DFT results

Ti3GeO8 (P2/m) (temperature: 300, grain: 20) was studied in Boltzmann equation in the hybrid HSE06, where its average κL at 300 K (HSE06, BTE) equals 5.63 W m-1 K-1, its min. principal κL (300 K, BTE, HSE06) equals 3.89 W m-1 K-1, its ratio of maximum to minimum directional lattice thermal conductivity at 300 K from the Boltzmann transport equation with HSE06 equals 2.14, its phonon ⟨Γ/ω⟩ at 300 K (HSE06, BTE) equals 5.90 %, its coherence (tunnelling) conductivity normalised to total κL at 300 K (HSE06 + BTE) equals 18.83 % and its average lattice thermal conductivity at 300 K for a grain size of 20 nm (HSE06) equals 3.87 W m-1 K-1.